With r²SCAN, we obtain for IrAl6Ge2 in P-62m an interband contribution to ε2 at 3 eV of 30 and an interband contribution to ε2 at 5 eV of 7.4.
With r²SCAN, we obtain for Y2CoZn in No. 38 a Bader partial charge averaged over Y sites of 1.44 e, a Bader partial charge averaged over Co sites of -1.58 e and a Bader partial charge averaged over Zn sites of -1.31 e.
With r²SCAN, we obtain for LaPtAl6 in No. 123 a N(EF) including spin-orbit coupling of 0.21 per eV per atom and a cohesive energy per atom with spin-orbit coupling (SOC) of 4.47 eV atom⁻¹.
With HSE, we obtain for C12H11N3O4 in P21 a calculated Eg of 2.7 eV.
Calculations on LaCuMgFeO6 in No. 7 with r2SCAN+U yield an electron m* at 24° relative to [101] of 0.70 m₀, an electron mass parallel to the b-axis of 1.7 m₀ and an electron m* at 13° relative to [10−1] of 2.4 m₀.
Calculations on Fe(SO4)F in P-1 with r2SCAN+U yield an E_form of -1.8 eV atom⁻¹.
With HSE, we obtain for HfZrC2 in No. 123 a calculated Eg of 0.0 eV.
Calculations on MnUI6 in No. 162 with r2SCAN+U+rVV10 yield an electron effective mass for density of states calculations of 6.2 m₀, a Nc at 300 K of 3.8e+20 cm^-3, a ΔE to next CB (same spin) of 0.00 eV, an effective mass of holes of 6.0 m₀, a hole density-of-states effective mass of 5.0 m₀ and an effective DOS Nv (T = 300 K) of 2.8e+20 cm^-3.